We ran SevenNet-l3i5 (machine-learned potential) on a substitutional Cd impurity at the Zn site (CdZn) (site 4 of 4) in mercury zinc selenide (HgZnSe2) (P3m1, #156) (on 1 of 12 sublattice sites) and found that its substitution energy is 0.07 eV. We ran DFT (r2SCAN) on a substitutional Cd impurity at the In site (CdIn) (10-fold site) in Zn2In3 intermetallic (P63/mmc, #194) (on 1 of 18 sublattice sites) and found that its substitution energy is 0.16 eV. We ran OFR2 on a substitutional Au impurity at the Ag site (AuAg) in LaPd4Ag2 intermetallic (I4/mmm, #139) (on 1 of 8 sublattice sites) (remark: doubtful: it includes the strain energy of another functional's geometry) and found that its substitution energy is -0.36 eV. We ran vdW-DF-cx on Ge substituting for Al (next to 6 Al, 4 Cu and 4 Rh) in RhCu2Al3 (P4/mmm) (1 in 12) (remark: doubtful: it includes the strain energy of another functional's geometry) and found that its substitution energy is 1.44 eV.